Simulation summary

DFT-HSE06 gives a substitutional P impurity at the S site in CuS₂Se₃Y₆ (No. 12) (1 in every 8 substituted) (remark: doubtful: it includes the strain energy of another functional's geometry) a substitution energy of 0.6 eV.

N12 predicts that the (100) surface of Ti2NiP (P21/m) (9.1 Å film) has a work function of 3.9 eV.

DFT-HSE06 predicts that a substitutional Ir impurity at the Al site (11-fold site) in Al₃Cu₂ (No. 164) (1 in every 18 substituted) (remark: doubtful) has a substitution energy of -1.9 eV.

DFT-r2SCAN gives Ni₂SnZr (No. 194) a formation energy of -0.5 eV per atom.